rhombohedral PbCdTe$_{2}$ (R$\bar{3}$m, #166), Cl on the Te site ($\mathrm{Cl_{Te}}$), 1 in 14; r²SCAN (remark: doubtful: it includes the strain energy of another functional's geometry); energy of substitution -1.10 eV
monoclinic TiPtSe$_{2}$Te$_{2}$ (Pm, #6), S on the Se site ($\mathrm{S_{Se}}$) (next to 1 Pt and 2 Ti), 1 in 8; rev-vdW-DF2; energy of substitution -0.39 eV
rhombohedral Zn$_{2}$HfSnO$_{6}$ (R3, #146), Ga on the Zn site ($\mathrm{Ga_{Zn}}$) (site 1 of 2), 1 in 8; BLYP (remark: doubtful: it includes the strain energy of another functional's geometry); energy of substitution 1.07 eV
monoclinic Na$_{3}$WN$_{3}$ (Cc, #9), Cd on the Na site ($\mathrm{Cd_{Na}}$) (site 4 of 6), 1 in 12; PBE; energy of substitution 1.77 eV
CaCo2As2 (I4/mmm), Cu substituting for Co, 1 in 10; PET-OMat-S (machine-learned potential); energy of substitution 0.52 eV
Sc2GaN3 (P-3m1), Al substituting for Ga, 1 in 4; SevenNet-0+D3(BJ) (machine-learned potential); energy of substitution -2.10 eV
δ-titanium(II) hydride, Hf on the Ti site ($\mathrm{Hf_{Ti}}$), 1 in 16; PET-OMat-S (machine-learned potential); energy of substitution 0.07 eV
hexagonal WN (tungsten mononitride) (P6$_{3}$/mmc, #194), Nb on the W site ($\mathrm{Nb_{W}}$) (site 2 of 2), 1 in 16; PBEsol (remark: doubtful: it includes the strain energy of another functional's geometry); energy of substitution -2.10 eV
orthorhombic AgTaS$_{3}$ (Cmcm, #63), Zr on the Ta site ($\mathrm{Zr_{Ta}}$), 1 in 6; r²SCAN (remark: doubtful: it includes the strain energy of another functional's geometry); energy of substitution -1.13 eV
monoclinic Ga$_{2}$Al$_{3}$P$_{4}$As (Cm, #8), Pb on the Al site ($\mathrm{Pb_{Al}}$) (site 2 of 3), 1 in 9; SevenNet-0 (machine-learned potential); energy of substitution 2.22 eV
monoclinic Sn$_{2}$Ge$_{2}$SeTe$_{3}$ (Pm, #6), Bi on the Sn site ($\mathrm{Bi_{Sn}}$) (8-fold site), 1 in 8; PET-OMat-S (machine-learned potential) (remark: doubtful: it includes the strain energy of another functional's geometry); energy of substitution 0.59 eV
trigonal SnGe$_{3}$Si$_{8}$ (P3m1, #156), B on the Si site ($\mathrm{B_{Si}}$) (site 4 of 8), 1 in 24; PBE; energy of substitution 0.70 eV
tetragonal HgZn$_{2}$Sn$_{3}$P$_{6}$ (P$\bar{4}$m2, #115), Ga on the Sn site ($\mathrm{Ga_{Sn}}$) (site 2 of 2), 1 in 6; PBEsol (remark: doubtful: it includes the strain energy of another functional's geometry); energy of substitution -0.04 eV
triclinic ordered Hf$_{0.5}$Zr$_{0.5}$N (P$\bar{1}$, #2), Cl on the N site ($\mathrm{Cl_{N}}$) (next to 4 Hf and 2 Zr), 1 in 16; PBE (remark: doubtful); energy of substitution 4.33 eV
TaMoSe3Te (P3m1), P substituting for Te, 1 in 4; LDA (remark: doubtful: it includes the strain energy of another functional's geometry); energy of substitution 0.18 eV
Li5NCl2 (R-3m), C substituting for N, 1 in 4; MACE-MPA-0 (machine-learned potential); energy of substitution 3.96 eV